Calculated properties

- Al on Si's site with added H near the interface of nitrided SiO2 on the polar faces of 4H-SiC, 0.5 Å into the 4H-SiC from interface 1, the Si face, (0001), of 4H-SiC against nitrided SiO2: HSE06 (remark: one site in one model; not checked against measurements) H trapping energy relative to the H interstitial 4.9 Å into 4H-SiC (positive = bound), E_F = E_C of 4H-SiC 1.99 eV